According to HSE06 hybrid DFT, interstitial oxygen near the interface between amorphous Al2O3 and bixbyite In2O3(001) (charge-dependent bonding (+2: 2 Al + 1 In, -2: 4 Al), 0.4 Å within a-Al2O3 from interface 2) (remark: one site in one model; a metastable level; the defect moves or rebonds away from this site; its depth differs with its charge; this method missed its lab check) has a charge-transition level (0/-1) above the valence band edge of bixbyite In2O3 of 2.55 eV, a transition level below conduction band of bixbyite In2O3 (0/-1) of 0.05 eV, an ε(0/-1) − E_VBM, a-Al2O3 of 2.17 eV, an energy from the 0/-1 transition level up to the amorphous Al2O3 CBM of 3.27 eV, a charge-transition level (-1/-2) above the valence band edge of bixbyite In2O3 of 2.33 eV and a transition level below conduction band of bixbyite In2O3 (-1/-2) of 0.28 eV.